First-principles data

a-InGaZnO4 model prepared by cooling at 270 K/ps, In atom (bonded to 6 O; 2.67 Å from the defect) at an O vacancy holding two H (charge 0; as two H on metals; the missing O was bonded to 2 In, 1 Ga and 1 Zn; nearest metals Ga at 1.8 Å, In at 2.2 Å, In at 2.3 Å, Zn at 2.3 Å and In at 3.6 Å) / HSE06 on r2SCAN geometries (remark: such values missed their lab check, which had only other elements; a learned potential made the glass) / ¹¹⁵In NQCC (C_Q) -398 MHz